First-principles data

Q: What does r²SCAN+U give for LiCo4AlO8 (F-43m, #216) (temperature: 300)?
A: The largest eigenvalue of κ_lat (r2SCAN+U, phonon BTE, T = 300 K) is 76.32 W m-1 K-1, the r2SCAN+U BTE mean phonon thermal conductivity at room temperature neglecting phonon-isotope scattering is 77.07 W m-1 K-1, the r2SCAN+U BTE 4ph share of heat-carrying phonon scattering at room temperature is 1.4 %, the phonon mean free path at 50% cumulative lattice thermal conductivity at room temperature (BTE, r2SCAN+U) is 278.6 nm, the κph,a (300 K, r2SCAN+U BTE) is 76.32 W m-1 K-1 and the lattice thermal conductivity along the b axis at room temperature (BTE, r2SCAN+U) is 76.32 W m-1 K-1.

Task: estimate the r²SCAN+U result for MgNiO2 (R-3m, #166) (temperature: 300, grain: 20) (remark: without scattering by spins).
Answer: largest eigenvalue of κ_lat (r2SCAN+U, phonon BTE, T = 300 K) 27.38 W m-1 K-1, r2SCAN+U BTE mean phonon thermal conductivity at room temperature neglecting phonon-isotope scattering 27.38 W m-1 K-1, κph,a (300 K, r2SCAN+U BTE) 27.38 W m-1 K-1, lattice thermal conductivity along the b axis at room temperature (BTE, r2SCAN+U) 27.38 W m-1 K-1 and κL along c at room temperature (r2SCAN+U, phonon BTE) 22.67 W m-1 K-1

Task: estimate the r²SCAN+U result for nickel(III) oxide (C2/m, #12) (temperature: 300) (remark: without scattering by spins).
Answer: largest eigenvalue of κ_lat (r2SCAN+U, phonon BTE, T = 300 K) 43.63 W m-1 K-1, r2SCAN+U BTE mean phonon thermal conductivity at room temperature neglecting phonon-isotope scattering 25.80 W m-1 K-1, κph,a (300 K, r2SCAN+U BTE) 15.49 W m-1 K-1, lattice thermal conductivity along the b axis at room temperature (BTE, r2SCAN+U) 43.63 W m-1 K-1 and κL along c at room temperature (r2SCAN+U, phonon BTE) 11.60 W m-1 K-1

Task: estimate the r²SCAN+U result for MgMnVF6 (P4_2nm, #102) (temperature: 300) (remark: without scattering by spins).
Answer: largest eigenvalue of κ_lat (r2SCAN+U, phonon BTE, T = 300 K) 8.76 W m-1 K-1, r2SCAN+U BTE mean phonon thermal conductivity at room temperature neglecting phonon-isotope scattering 7.81 W m-1 K-1, κph,a (300 K, r2SCAN+U BTE) 7.27 W m-1 K-1, lattice thermal conductivity along the b axis at room temperature (BTE, r2SCAN+U) 7.27 W m-1 K-1 and κL along c at room temperature (r2SCAN+U, phonon BTE) 8.76 W m-1 K-1

Task: estimate the r²SCAN+U result for PbCu2O2 (C2/c, #15) (temperature: 300).
Answer: largest eigenvalue of κ_lat (r2SCAN+U, phonon BTE, T = 300 K) 3.33 W m-1 K-1, r2SCAN+U BTE mean phonon thermal conductivity at room temperature neglecting phonon-isotope scattering 2.78 W m-1 K-1, r2SCAN+U BTE 4ph share of heat-carrying phonon scattering at room temperature 21.6 %, phonon mean free path at 50% cumulative lattice thermal conductivity at room temperature (BTE, r2SCAN+U) 18.1 nm, κph,a (300 K, r2SCAN+U BTE) 3.24 W m-1 K-1 and lattice thermal conductivity along the b axis at room temperature (BTE, r2SCAN+U) 2.47 W m-1 K-1

Q: What does r²SCAN+U give for AgFeGe2O6 (C2/c, #15) (temperature: 300) (remark: without scattering by spins)?
A: The largest eigenvalue of κ_lat (r2SCAN+U, phonon BTE, T = 300 K) is 2.46 W m-1 K-1, the r2SCAN+U BTE mean phonon thermal conductivity at room temperature neglecting phonon-isotope scattering is 2.16 W m-1 K-1, the κph,a (300 K, r2SCAN+U BTE) is 1.98 W m-1 K-1, the lattice thermal conductivity along the b axis at room temperature (BTE, r2SCAN+U) is 2.02 W m-1 K-1 and the κL along c at room temperature (r2SCAN+U, phonon BTE) is 2.44 W m-1 K-1.

Q: What does r²SCAN+U give for W3O8 (P2_1, #4) (temperature: 300) (remark: without scattering by spins)?
A: The largest eigenvalue of κ_lat (r2SCAN+U, phonon BTE, T = 300 K) is 0.86 W m-1 K-1, the r2SCAN+U BTE mean phonon thermal conductivity at room temperature neglecting phonon-isotope scattering is 0.84 W m-1 K-1, the κph,a (300 K, r2SCAN+U BTE) is 0.84 W m-1 K-1, the lattice thermal conductivity along the b axis at room temperature (BTE, r2SCAN+U) is 0.86 W m-1 K-1 and the κL along c at room temperature (r2SCAN+U, phonon BTE) is 0.82 W m-1 K-1.

Q: What does r²SCAN+U+rVV10 give for mercurous tungstate (C2/c, #15) (temperature: 300)?
A: The largest eigenvalue of κ_lat (r2SCAN+U, phonon BTE, T = 300 K) is 4.07 W m-1 K-1, the r2SCAN+U BTE mean phonon thermal conductivity at room temperature neglecting phonon-isotope scattering is 2.29 W m-1 K-1, the r2SCAN+U BTE 4ph share of heat-carrying phonon scattering at room temperature is 18.2 %, the phonon mean free path at 50% cumulative lattice thermal conductivity at room temperature (BTE, r2SCAN+U) is 20.7 nm, the κph,a (300 K, r2SCAN+U BTE) is 2.29 W m-1 K-1 and the lattice thermal conductivity along the b axis at room temperature (BTE, r2SCAN+U) is 1.00 W m-1 K-1.

Q: What does r²SCAN+U give for LiBaAlV2Si3O12 (P2_1, #4) (temperature: 300) (remark: without scattering by spins)?
A: The largest eigenvalue of κ_lat (r2SCAN+U, phonon BTE, T = 300 K) is 4.41 W m-1 K-1, the r2SCAN+U BTE mean phonon thermal conductivity at room temperature neglecting phonon-isotope scattering is 3.17 W m-1 K-1, the κph,a (300 K, r2SCAN+U BTE) is 4.41 W m-1 K-1, the lattice thermal conductivity along the b axis at room temperature (BTE, r2SCAN+U) is 4.20 W m-1 K-1 and the κL along c at room temperature (r2SCAN+U, phonon BTE) is 0.95 W m-1 K-1.

Q: What does r²SCAN+U give for Cu13Mg3Co4Pt3Rh3O26 (R3, #146) (temperature: 300, grain: 50)?
A: The largest eigenvalue of κ_lat (r2SCAN+U, phonon BTE, T = 300 K) is 31.13 W m-1 K-1, the r2SCAN+U BTE mean phonon thermal conductivity at room temperature neglecting phonon-isotope scattering is 26.68 W m-1 K-1, the r2SCAN+U BTE 4ph share of heat-carrying phonon scattering at room temperature is 14.4 %, the phonon mean free path at 50% cumulative lattice thermal conductivity at room temperature (BTE, r2SCAN+U) is 358.6 nm, the κph,a (300 K, r2SCAN+U BTE) is 23.95 W m-1 K-1 and the lattice thermal conductivity along the b axis at room temperature (BTE, r2SCAN+U) is 23.95 W m-1 K-1.

Task: estimate the r²SCAN+U result for Cu2BeO2 (I4/mmm, #139) (temperature: 300, grain: 20).
Answer: largest eigenvalue of κ_lat (r2SCAN+U, phonon BTE, T = 300 K) 28.49 W m-1 K-1, r2SCAN+U BTE mean phonon thermal conductivity at room temperature neglecting phonon-isotope scattering 23.06 W m-1 K-1, r2SCAN+U BTE 4ph share of heat-carrying phonon scattering at room temperature 12.9 %, phonon mean free path at 50% cumulative lattice thermal conductivity at room temperature (BTE, r2SCAN+U) 77.5 nm, κph,a (300 K, r2SCAN+U BTE) 19.88 W m-1 K-1 and lattice thermal conductivity along the b axis at room temperature (BTE, r2SCAN+U) 19.88 W m-1 K-1